Calculated properties

Compound & Symmetry & System & Functional & Remark & Result \\
\hline
a-As$_{2}$Se$_{3}$ & - & reaction As-Se + HF → As-F + H-Se of one molecule with one As-Se bond, one bond chosen as representative, 2.4 Å long, coordination 3 Se at the attacked As and 2 As at the leaving Se, angle at that Se 100° & rev-vdW-DF2 on r²SCAN+rVV10 geometries & the same calculation in r2SCAN+rVV10 missed its lab check on reaction energies; a learned potential made the glass & reaction energy relative to the gas-phase molecule and the pristine glass (negative = exothermic) 0.43 eV \\
gallium antimonide (GaSb) & F$\bar{4}$3m & [221] tensile deformation with full transverse and shear relaxation & r2SCAN meta-GGA & - & shortest Ga–Sb bond length at peak stress among bonds present in the unstrained crystal 2.66 Å; maximum Ga–Sb bond length at peak stress (bonds as defined in the unstrained crystal) 3.06 Å \\
P-4m2 phase of GaAlAs$_{2}$ in which beryllium substitutes for 12.5% of the gallium atoms (1.4×10²¹ dopants per cm³) & - & non-SOC calculation, ordered alloy host at its undoped r2SCAN lattice constants, periodic neutral impurity array & LAK on r²SCAN geometries & not checked against measurements & E(lowest split CBM level, doped) − E$_{CBM}$(undoped) 0.064 eV; fraction of conduction-band-edge spectral weight in the lowest of the split levels 50 %; E(2nd-lowest split CBM level, doped) − E$_{CBM}$(undoped) 0.274 eV; unfolded spectral weight of the second-lowest component of the split conduction band minimum 46 % \\
clean Rh(111) & - & band of the rock of CH3 bonded to two Rh (the lower in wavenumber of 2 such; one mode per cell) at the reacting site before the step Me* + H* → CH4 (earlier: CH4 dissociates at a bond to H), 1.0 nm² per periodic cell & rev-vdW-DF2 & not checked against measurements & IR intensity per cell from the dynamic dipole normal to the surface 0.0 km/mol \\
gaseous TeH(hmds)⁺ & - & doublet, cation of: (bis(trimethylsilyl)amido)hydridotellurium & ωB97X-D3(BJ) & - & distance from the tellurium centre to a ligand hydrogen atom 1.657 Å; internuclear separation R(Te–N) 1.926 Å; H–Te–N interatomic angle 96 ° \\
β-Si$_{3}$N$_{4}$(0001) (NH$_{2}$: 6.0 nm⁻², NH: 6.0 nm⁻²) & - & etch step (*N)2(*NH)SiF + HF(g) + H2O(g) → (*N)2SiF2···*NH2 + H2O(g) (HF adding across the Si-N back bond (to *NH), with H2O as the proton's relay; biaxially strained by -4%), A$_{cell}$ = 1.38 nm² & transition-state theory on RPBE//r²SCAN+rVV10 & r2SCAN+rVV10 missed its lab check on barriers; other bonds change too & log10 k (k in s⁻¹, reaction from the adsorbed state, 25 °C) -15.3; log10 k (k in s⁻¹, reaction from the adsorbed state, 250 °C) -3.5; log10 k (k in s⁻¹, reaction from the adsorbed state, 600 °C) 2.7 \\
bare zinc-blende ZnS(110) & - & surface Zn atom (bonded to 3 S, and to O of the adsorbate; 2.0 Å below the adsorbate-free surface's top heavy atom) beside reacted O3 (split into 3 × O (on S and Zn)), surface coverage 0.82 nm⁻² & PBEsol ΔSCF on r²SCAN+rVV10 geometries & its lab check passed, but had no case like this; its calibration, in a metal, may not carry over; other products may be lower & E$_{B}$(Zn 2p3/2) (adsorbate-free surface E$_{vac}$ = 0, calibrated to one experimental line) 1027.28 eV \\
copper dialuminide (CuAl$_{2}$) & I4/mcm & sulfur in an interstitial position ($\mathrm{S_{i}}$), theta-phase crystal structure, 96 atomic sites per supercell & r2SCAN meta-GGA & not checked against measurements; the lone S has another site of nearly the same energy & stabilisation energy relative to S displaced off-centre on an empty Al site, under Al-rich conditions 0.04 eV; stabilisation energy relative to S displaced off-centre on an empty Cu site, under Al-rich conditions 0.75 eV \\
rearranged form of fluorinated wurtzite ZnO(10-10), with F & - & recoil ejection of F from the surface, velocity given to the outermost F atom at 25° from the outward normal, random unshadowed azimuth, F-Zn bonds to the surface: 2, 1.34 nm² cell, T = 0 K & r²SCAN molecular dynamics & not checked against measurements; a weaker kick sends it skimming sideways, and might free it in the end & min. recoil energy required for ejection 6.52 eV; recoil threshold in units of the frozen-atom removal energy 1.17 \\
disilicon dinitride oxide (Si$_{2}$N$_{2}$O) & Cmc2$_{1}$ & substitutional chromium on the silicon site (CrSi), charge -2, spin 2, about C1 symmetry, nucleus: Si with 1 O at 1.58 Å and 3 N at 1.74 to 1.75 Å, 2.98 Å from the atom with the most spin & DD-PBE0 on HSE06 geometries & the isotropic part lacks core polarization & isotropic hyperfine constant a(²⁹Si) -3.93 MHz; anisotropic ²⁹Si hyperfine constant b (A∥ = a + 2b) -0.54 MHz \\
an O vacancy with added N near the interface of amorphous Al2O3 on amorphous InGa3Zn2O8 & - & 0.8 Å into the amorphous InGa3Zn2O8 from interface 2 & HISS & one site in one model; a metastable level in HSE06; the glass itself may hold the carrier; the passivant doesn't stay bonded at the defect; includes a wider rearrangement of the stack; an unsure charge correction; the same calculation in HSE06 missed its lab check & (+4/+3) charge transition level above the a-InGa$_{3}$Zn$_{2}$O$_{8}$ VBM 3.67 eV \\
the gas-phase dissociative electron attachment e⁻ + ScCl2(NHtBu) → ScCl2 + NHtBu⁻ & - & - & ωB97M-V//ωB97X-D3(BJ) & not checked against measurements; unsure, as CCSD(T) disagrees & thermochemical threshold at 0 K 3.39 eV \\
dissociation of adsorbed H$_{2}$O into adsorbed OH and H on (CH$_{3}$)$_{3}$CN-precovered Mo(321) (3.0 (CH$_{3}$)$_{3}$CN per nm²) & - & slab cell with a surface area of 1.67 nm² & harmonic transition-state theory on RPBE//rev-vdW-DF2 & the layer has a lower arrangement that the search missed; counts from the reactant's rearranged layer; the top may be too high, as its layer is in a higher form than the reactant's; the search may have missed a lower arrangement of the layer & log₁₀(k_−1/s⁻¹), reverse step, per site with θ = 1 for each reacting adsorbate, T = 300 °C -7.1 \\
molybdenum mononitride (MoN) & Pnma & interstitial fluorine diffusion, highest saddle on the diffusion path lying in the (100) plane, nearest neighbours of F: 2 Mo, 4 N, host N displaced from lattice positions & r2SCAN meta-GGA & - & QTAIM atomic charge q(F) -0.74 e; V$_{Bader}$(F) 7.1 Å^3 \\
amorphous multicomponent oxide with In, Ga and Zn cations in a mole ratio of 1:3:6 & - & Ga atom (bonded to 4 O at 1.82 to 1.87 Å), pristine structure from quench run 6 & LAK on r²SCAN geometries & such values missed their lab check; a learned potential made the glass & ⁷¹Ga quadrupole coupling C_Q (eQV_zz/h) 10.3 MHz \\
MgZnO$_{2}$(Pmc21):Si_Mg 6.25%, 1.3×10²¹ cm⁻³ & - & non-SOC calculation, ordered alloy host at its undoped r2SCAN lattice constants, periodic neutral impurity array & LAK on r²SCAN geometries & the same calculation in HSE06 missed its lab check & calculated shift in band-gap energy when the undoped host is given as many electrons, balanced by a uniform positive background charge -0.028 eV; blue shift of the absorption edge of the undoped host at the same electron concentration in jellium 1.556 eV; m*$_{e}$,opt of the undoped host at matched carrier density with jellium compensation 0.595 m₀; unscreened plasma energy E$_{p}$ of the undoped host with an equal conduction-electron density on a uniform positive background 2.48 eV \\
amorphous Al2O3 with 7.2 OH per nm² & - & C atom (bonded to 3 H and C; one of 6 alike) of intact adsorbed 2,2,6,6-tetramethyl-3,5-heptanedione (enol), coverage 0.45 per nm² & r²SCAN+rVV10 & one small patch, and a learned potential made the glass; the surface is metastable, as it has a lower form & internuclear distance of the carbon-hydrogen bond 1.09 Å; r(C-C) 1.54 Å; height h above the top non-H atom of the adsorbate-free slab 1.1 Å \\
vanadium aluminum carbide (V$_{2}$AlC) & P6$_{3}$/mmc & bismuth diffusion via vacancies, on the Al sublattice, in a pair with one Al vacancy & RPBE on r²SCAN geometries & the same calculation in r2SCAN missed its lab check; may not be converged with the cell's size; diffusion in real samples may be far faster & E$_{a}$ for diffusion, equilibrium c$_{v}$, vs. bulk Al 2.89 eV \\
amorphous SiO$_{2}$ with 4.1 × 10¹⁴ F atoms/cm² & - & etch step (*O)2SiF2 + CF4(g) → (*O)SiF3 + *OCF3 (CF4 breaking the Si-O back bond; once the site has reacted with 1 HF), reacting Si: initial d(Si-F) = 1.56, 1.57 Å, d(Si-O) = 1.60, 1.60 Å, 1.60 Å bond broken, 1.45 nm² supercell & r²SCAN+rVV10 & not checked against measurements; one patch of a glass that a learned potential made; one site of one small amorphous model; the surface is metastable, as it has a lower form & pre-reaction adsorption energy (negative = favorable) -0.32 eV; reaction energy from separated reactants to product -0.36 eV; ΔE$_{r}$ for the best of the sites examined (separated reactants to product) -0.54 eV \\
amorphous HfO2 with 6.7 OH per nm² & - & band of the Hf-O stretch of OH bonded to Hf (2 modes per cell), 1.2 nm² cell & rev-vdW-DF2 & not checked against measurements; one small patch, and a learned potential made the glass & IR intensity per cell from the dynamic dipole normal to the surface 45 km/mol \\
zinc-blende-type Al$_{0.67}$Sc$_{0.33}$N alloyed with Zn and Hf at cation fractions of 8.33% and 8.33%, respectively & - & stress-free, Al$_{24}$Sc$_{16}$Hf$_{4}$Zn$_{4}$N$_{48}$ SQS supercell, one configuration & DFT (PBEsol) & not checked against measurements & energy relative to the wurtzite-type (B4) structure 115.2 meV per formula unit \\
Cl/Ge(001)-(2×1) & - & reaction P(SiH3)3(g) + Cl* → P(SiH3)2* + SiH3Cl(g) (exchange with a surface group; the two bonds swap partners) at a surface Sn atom next to Ge, in-plane supercell area 2.56 nm² & RPBE//r²SCAN+rVV10 & not checked against measurements & adsorption energy prior to reaction, negative for binding 1.10 eV; overall reaction energy, from separated reactants to separated products 0.31 eV; reaction energy ΔE, separated reactants → adsorbed products (before desorption) 1.37 eV; desorption energy of the volatile product -1.05 eV \\
step with initial state cyclo[CCCHCH$_{2}$CHCCHCH]* and final state CCHCH$_{2}$CHCCHCHC* on Pt (111) & - & - & r²SCAN+rVV10//rev-vdW-DF2 & not checked against measurements & reaction energy relative to isolated adsorbed species, without coadsorbate interactions -0.81 eV \\
sigma-5 (310)[001] symmetric tilt grain boundary in fcc Cu with La impurity & - & solute concentration at the boundary of 1 atom/0.81 nm² & r2SCAN meta-GGA & only its sign was checked against measurements & Rice-Wang change in work of separation per solute atom, solute left in its as-cleaved position (negative if embrittling) -0.91 eV; change in work of separation per area, solute retained at the site exposed by cleavage -0.18 J/m² \\